a single N-for-O substitution in a low-density model of amorphous InGaZnO₄ at 5.53 g/cm³ (at the oxygen site with four indium nearest neighbours at 2.13, 2.16, 2.22 and 2.34 Å prior to defect formation) was studied in r2SCAN (remark: a learned potential made the glass; not checked against measurements, and a related check on crystals missed; a single hole may be bound too weakly; one site in one model), where its E_c − ε(1+/0) equals 0.77 eV, its E_c − ε(0/1-) equals 0.67 eV, its ε(1+/0) − E_v equals 0.48 eV and its ε(0/1-) − E_v equals 0.58 eV.